Within GGA-PBEsol, Co1 O5 Sr1 Y2 (space group Immm, no. 71) (-1.2% (001) biaxial strain) is found to have an electronic density of states near the Fermi level (within about 0.2 eV) of 0.172 states/eV per atom, a spin polarization ratio near the Fermi energy of -48.88 %, a strain energy Es of 3.604 meV per atom and an average in-plane normal stress (+ tensile, − compressive) of -3.846 GPa.

Co1 Mo1 Si1 (space group F-43m, no. 216) was studied in r²SCAN, where its electronic density of states near the Fermi level (within about 0.2 eV) equals 1.016 states/eV per atom, its average vF equals 1.955 10⁵ m/s, its spin polarization ratio near the Fermi energy equals 85.67 % and its max. atomic spin moment ms equals 0.504 μ_B.

Within vdW-DF, Co1 La2 O6 Ti1 (space group P4/mmm, no. 123) is found to have an electronic density of states near the Fermi level (within about 0.2 eV) of 0.144 states/eV per atom and a spin polarization ratio near the Fermi energy of 18.08 %.

Within GGA-PBEsol, Li2 O6 Te1 Ti1 (space group Pmm2, no. 25) is found to have an electronic density of states near the Fermi level (within about 0.2 eV) of 0.064 states/eV per atom.